Computed values

| Crystal | Symmetry | System | Theory | Remark | Result |
|---|---|---|---|---|---|
| gas-phase oxidative addition of HF to W(CO)5 to form WHF(CO)5 | - | - | transition-state theory with Eckart tunneling on r2SCAN-D4//ωB97X-D3(BJ) | the same calculation in ωB97M-V missed its lab check on rates; may be far slower at low pressure | log10 of the rate constant in cm³ molecule⁻¹ s⁻¹ (100 °C, high-pressure limit) -18.7; log10 of the rate constant in cm³ molecule⁻¹ s⁻¹ (200 °C, high-pressure limit) -17.4; log10 of the rate constant in cm³ molecule⁻¹ s⁻¹ (300 °C, high-pressure limit) -16.5; log10 of the rate constant in cm³ molecule⁻¹ s⁻¹ (400 °C, high-pressure limit) -15.9 |
| hydroxylated monoclinic HfO2(001), with 7.6 bridging OH per nm² | - | reaction O-Zr(NMe2)3* + H2O → O-Zr(NMe2)2(OH)* + HNMe2 (co-reactant's ligand exchange; following O-H* + Zr(NMe2)4 → O-Zr(NMe2)3* + HNMe2; the grafted Zr is bonded to two O and one OH of the surface), 1.06 nm² cell | transition-state theory on HSE06-D3(BJ)//r2SCAN+rVV10 | r2SCAN+rVV10 missed its lab check on barriers; a higher saddle may lie on the way; a lower path may exist; the barrier may be largely the molecule's release from another site | log10 of the rate constant of crossing the barrier in s⁻¹ (from the adsorbed state, 400 °C) 8.7 |
| non-crystalline Ga-Zn oxide of metal composition Ga:Zn = 1:5 | - | O atom (neighbours Ga at 1.81 Å (which has 4 O), Zn at 1.87 Å (4 O), Zn at 1.91 Å (4 O); 3.98 Å from the defect) at an O vacancy holding one H (charge +1; as H on metal; the missing O was bonded to 4 Zn; nearest metals Zn at 1.6 Å, Zn at 2.0 Å, Zn at 2.1 Å, Zn at 2.9 Å and Zn at 3.5 Å) | r²SCAN | such values missed their lab check; a learned potential made the glass | quadrupole coupling C_Q of ¹⁷O 3.91 MHz; field-gradient asymmetry η 0.29 |
| substitutional germanium on an tantalum site in a-TaB2 | - | mean of the per-site values | r²SCAN | not checked against measurements; a learned potential made the glass; some hops end in hardly any well; only 2 sites gave a value; sites were chosen for an easy hop of the host's atom | activation energy of the vacancy hop relative to Ta's own (barrier difference less binding) -2.05 eV |
| short-circuited RuAl(110)/Hf0.5Zr0.5O2(001)/RuAl(110) capacitor with a ferroelectric Pca2_1 film | - | film 8 cation planes thick, ordered alloy, RuAl (CsCl type) coherently strained to the film, abrupt single-domain model, polarization relative to cubic fluorite, top interface with 1/2 F added per outermost cation, polarized away from the top interface | TASK on r2SCAN+rVV10 geometries | the same calculation in HSE06 missed its lab check | electron barrier (interface that the polarization points away from) 1.80 eV; electron barrier (interface that the polarization points toward) 2.07 eV; hole barrier (interface that the polarization points away from) 3.55 eV; hole barrier (interface that the polarization points toward) 3.28 eV |
| hydroxylated α-cristobalite SiO2(101) (single silanols, 4.9 OH/nm²) | - | band of the O-H stretch of weakly hydrogen-bonded OH bonded to Si (the higher in wavenumber of 2 such; one mode per cell) at the reacting site before the step Hf-O-H* + TiCl4 → Hf-O-TiCl3* + HCl (earlier: HfCl4 binds at O-H and loses Cl as HCl, then H2O replaces the grafted group's Cl with OH, releasing HCl (three times)), 1.6 nm² surface cell | rev-vdW-DF2 | such values missed their lab check in r2SCAN+rVV10 | harmonic wavenumber 3637 cm-1 |
| surface reaction SiH3CH3* → CH3* + SiH3* on the Si termination of HfSi(210) indexed with b < c < a | - | - | rev-vdW-DF2 | not checked against measurements | reaction energy (each species adsorbed separately) 0.50 eV |
| non-crystalline In-Ga oxide of metal composition In:Ga = 1:2 | - | O atom (bonded to 2 In and 2 Ga; 2.50 Å from the defect) at an O vacancy holding one H (charge -1; as H on metal; the missing O was bonded to 3 In and 1 Ga; nearest metals Ga at 1.8 Å, In at 2.2 Å, In at 2.4 Å, In at 2.7 Å and Ga at 2.8 Å) | LAK on r2SCAN geometries | such values missed their lab check; a learned potential made the glass; metals trap two of the electrons, and in HSE06 such forms are almost never as stable as charge +1; includes a lasting rearrangement of the glass | quadrupole coupling C_Q of ¹⁷O 3.26 MHz |
| reaction 3 Pt(s) + Al(CH3)3(g) → Pt3Al(s) + 3/4 C(s) + 9/4 CH4(g) | - | - | rev-vdW-DF2 | this method missed its lab check, putting depositions too far uphill | electronic reaction energy -4.06 eV; reaction free energy with each gas at 1 bar (200 °C) -4.38 eV; reaction free energy with each gas at 1 bar (300 °C) -4.45 eV; reaction free energy with each gas at 1 bar (400 °C) -4.52 eV |
| cleavage of the Ge-H bond of GeH(SiH3)2-H (a cluster model of SiGe) by OH⁻ with N(CH3)4⁺ in aqueous solution | - | 3 extra explicit H2O, [preassociated etchant] = 1 M, direct route, no adduct | PBE0-D3(BJ)/SMD//B3LYP-D4 | this method missed its lab check; no saddle was found, so a constrained structure stands in for it | Gibbs energy of the first transition state relative to the separated reactants (Ge-O forms and Ge-H breaks, 25 °C) 130.6 kJ/mol |
| the reaction CO* → C* + O* on Si-terminated NiSi2(111) precovered with 15.6 Si per nm² | - | 1.15 nm² cell | rev-vdW-DF2 | the barrier may be too high, as the path starts above the reactants' lowest state; the surface itself rearranges | C-O distance in the transition state (breaking bond) 1.89 Å; magnitude of the transition state's imaginary frequency (rigid slab) 385 cm-1; net Bader charge on the adsorbate in the transition state -3.22 e; zero-point correction to the forward barrier 0.01 eV |
| amorphous In-Ga-Zn oxide (In:Ga:Zn = 2:1:2) | - | O atom (bonded to 3 In and 1 Zn; 3.16 Å from the defect) at interstitial H (charge -1; as H on metal; nearest metals In at 1.8 Å, In at 2.0 Å, Zn at 2.4 Å, Zn at 2.7 Å and In at 3.2 Å) | LAK on r2SCAN geometries | such values missed their lab check; a learned potential made the glass; usually not the lowest form at this charge | quadrupole coupling C_Q of ¹⁷O 1.49 MHz |
| bare GaSb(110) surface | - | reaction Si (adatom) + Ga (top layer) → Si (top layer) + Ga (adatom) (incorporation of an adatom), 1.58 nm² supercell | HSE06-D3(BJ)//r2SCAN+rVV10 | not checked against measurements | incorporation energy (negative if favourable) -0.71 eV |
| In-Ga-Zn oxide (amorphous, 5:1:6 metal atomic ratio) | - | In atom (bonded to 6 O; 3.99 Å from the defect) at an O vacancy (charge 0; the missing O was bonded to 3 In and 1 Zn; nearest metals Zn at 1.6 Å, In at 2.1 Å, In at 2.3 Å, In at 2.8 Å and In at 2.9 Å) | r²SCAN | not checked against measurements; a learned potential made the glass; with the core hole its sign may differ | initial-state In 1s binding-energy shift (relative to its element's mean in the defect-free film) -0.61 eV; initial-state In 1s binding-energy shift (relative to the same atom without the defect) -0.17 eV |
| wurtzite GaN | P63mc | Mg on Ga's site next to Mg on Ga's site, charge -1, spin 1/2, about Cs symmetry, nucleus: Ga with 4 N at 1.91 to 1.96 Å, 3.7 Å from the atom with the most spin, mean of 2 alike | HSE06 | the isotropic part lacks core polarization | principal ⁶⁹Ga hyperfine value (smallest in size) -6.41 MHz; principal ⁶⁹Ga hyperfine value (middle in size) -7.30 MHz; principal ⁶⁹Ga hyperfine value (largest in size) -7.43 MHz |
| metal-ferroelectric-metal stack of (001)-oriented P4mm KNbO3 and Fe(001) electrodes at zero bias | - | abrupt interfaces, bcc Fe metal strained to match a single-domain, KO-terminated film of 17 cation planes | r2SCAN+rVV10 | not checked against measurements; sensitive to the k-mesh; carriers spilled into the film in r2SCAN+rVV10, so barriers and fields reflect a pinned band edge, not the interface | out-of-plane electric field in the film (negative if it opposes the polarization) -2.7 MV/cm |